According to HISS, Tc replacing In in bixbyite indium sesquioxide [Ia3̄] (In site in a shell of 6 O, mean radius 2.19 Å, charge states +2 and +1 with net moments of 2 μB and 3 μB respectively, the +1 state being metastable) (remark: the host also self-traps holes; such barriers missed their lab check, and real ones can be far lower) has a classical activation energy for hole capture at charge +1, from the CC diagram of 0.09 eV and a Marcus barrier for hole capture in charge state +1 of 0.05 eV. According to HSE, Hg replacing Ga in wurtzite gallium(III) nitride (charge +1, spin 1, about Cs symmetry, nucleus: Ga with 4 N at 1.93 to 1.95 Å, 3.91 Å from the atom with the most spin, mean of 2 alike) (remark: the isotropic part lacks core polarization) has a ⁶⁹Ga principal hyperfine coupling constant (smallest in magnitude) of -15.1 MHz, a ⁶⁹Ga principal hyperfine coupling constant (second largest in magnitude) of -17.9 MHz and a ⁶⁹Ga A-tensor eigenvalue of largest magnitude of -19.1 MHz. According to HSE06 on r2SCAN+rVV10 geometries, the antipolar Pbca phase of ZrO₂ with 12.5% Ce substitution on the cation sublattice (on a (001) polar-phase template at -2% epitaxial strain, in its own energetically favored orientation, one Zr₂₈Ce₄O₆₄ quasirandom configuration) (remark: not checked against measurements) has a computed bandgap energy (counting any defect levels) of 4.0 eV. At the r2SCAN ΔSCF on HSE06 geometries level, a Si atom (bonded to 4 C at 1.86 to 1.89 Å; 2.5 Å from the defect's centre; 1.4 Å into the 4H-SiC from the interface at the C face (000-1) of 4H-SiC) at a C dangling bond (backed by three Si) with added NH2 (charge 0; 0.6 Å into the amorphous SiO2 from the interface at the C face (000-1) of 4H-SiC) in a stack of SiO₂ on polar 4H-SiC surfaces (remark: atoms' shifts narrowly missed their lab check; one small model of the interface; the frozen core made Si's shifts 12% too large in test molecules) shows a Si 2p BE shift (reference: mean peak position inside defect-free 4H-SiC) of -0.20 eV.